DFT results

Q: What does GGA-PBEsol give for BaSn2Te3 (C2/m)?
A: The volume is 34.7 A^3/atom.

Q: What does GGA-PBEsol give for Zr4SiC2 (P21/m)?
A: The electronic DOS in a window of about ±0.4 eV centered on the Fermi energy is 0.494 states/eV per atom.

Q: What does rev-vdW-DF2 give for a (001) film of GaBr2 (about 10 Å thick, with Cl for the outermost Br)?
A: The E_vac − E_CBM is 3.99 eV.

Q: What does MS0 give for a (100) film of Ta3W2Mo (about 8 Å thick (on the ordered crystal's own axes), with Ru for the outermost W)?
A: The workfunction is 4.02 eV.

Task: estimate the GGA-PBEsol result for palladium at the iridium position in YIrSn (Pnma) (site fraction 1/8).
Answer: electronic DOS in a window of about ±0.4 eV centered on the Fermi energy 0.558 states/eV per atom

Task: estimate the WC result for a (110) slab of ordered BeSe0.5Te0.5 (I-42d) (t_film = 7.6 Å).
Answer: E_vac − E_CBM 1.95 eV

Task: estimate the MS-PBEl result for Au4Ag3 (Immm) (remark: doubtful: it includes the strain energy of another functional's geometry).
Answer: formation energy -0.06 eV atom⁻¹

Task: estimate the GGA-PBEsol result for a (110) slab of NbV4Mn5 (P4/mmm) (t_film = 6.1 Å) (remark: doubtful).
Answer: workfunction 4.74 eV

Q: What does HSE give for chromium at the germanium position in thortveitite-type indium germanate (C2/m) (site fraction 1/8)?
A: The calculated E_gap (HOMO-LUMO) is 2.945 eV, the total magnetic moment per cell is 2 μ_B and the maximum local spin moment is 1.687 μ_B.

Q: What does GGA-PBEsol give for the neutral oxygen self-interstitial in rubidium hexatitanate (C2/m) (42-atom cell, chemical potentials of the pure elements)?
A: The defect formation enthalpy ΔHf is 0.73 eV.

Task: estimate the HSE result for the (110) surface of Ba2TbSbO6 (Fm-3m) (6.0 Å film).
Answer: magnetization M 0.60 μ_B/atom

Q: What does r2SCAN+SOC give for RuInPb (Imma) (remark: doubtful: the cell and its end members may not have kept one structure)?
A: The energy relative to the composition-weighted average of RuIn2 and RuPb2 in their P4/mmm forms is 26.86 meV atom⁻¹.

Q: What does PET-OMAD-S (machine-learned potential) give for Pt2Zn4AlSi (P-6m2)?
A: The formation energy is -0.45 eV atom⁻¹.

Q: What does PET-MAD-S 1.6 (machine-learned potential) give for the (100) surface of Pb4CdS5 (Immm) (8.2 Å film) (remark: doubtful: the cells may differ in a second way, such as a distortion that only some of them made, so their differences needn't come from the stated change)?
A: The γ_surf is 0.34 J/m².

Q: What does GGA-PBEsol give for Sr7Ag3 (P63mc)?
A: The electronic DOS in a window of about ±0.4 eV centered on the Fermi energy is 0.872 states/eV per atom.

Q: What does HSE give for a neutral vacancy on the germanium sublattice in SrRuGe3 (P63/mmc) (30 atoms/cell) (remark: doubtful: the average over energy may be far from the value at the Fermi level itself, and can even change the other way)?
A: The electronic DOS in a window of about ±0.4 eV centered on the Fermi energy is 0.249 states/eV per atom.

Task: estimate the PET-OMat-S (machine-learned potential) result for a (001) slab of calcium nitride hydride (Fd-3m) (t_film = 12.5 Å).
Answer: γ_surf 0.55 J/m²

Task: estimate the HSE result for TiCo2Al5 (I4/mmm).
Answer: calculated band-gap energy 0.00 eV

Q: What does r²SCAN give for ordered Ba0.5Sr0.5Cl2 (R-3m)?
A: The formation energy is -2.88 eV atom⁻¹.

Task: estimate the r²SCAN result for magnesium at the cadmium position (site 2 of 2) in ordered Cd0.6Hg0.4Se (Cm) (site fraction 1/9).
Answer: calculated largest gap near EF 0.457 eV and calculated E_gap (HOMO-LUMO) 0.457 eV

Task: estimate the HSE result for W substituting for Mn (next to 4 Co and 4 Mn) in Mn2CoAl (F-43m) (1 in 16) (remark: doubtful).
Answer: calculated E_gap (HOMO-LUMO) 0.000 eV, total magnetic moment per cell 63 μ_B and maximum local spin moment 3.847 μ_B

Q: What does optB86b-vdW give for Au substituting for Cu in Mg6Pd2Cu (P-3m1) (1 in 4) (remark: doubtful: it includes the strain energy of another functional's geometry)?
A: The energy of substitution is -1.10 eV.

Task: estimate the SOGGA result for a neutral tin-on-gold antisite defect (6-fold site) in Au7GaSn2Sb2 (I4/mmm) (24 atoms/cell).
Answer: electronic DOS in a window of about ±0.4 eV centered on the Fermi energy 0.443 states/eV per atom

Task: estimate the HSE result for a (311) slab of L12 CrPt3 (Pm-3m) (t_film = 3.5 Å) (remark: doubtful: it includes the strain energy of another functional's geometry).
Answer: γ_surf 1.95 J/m²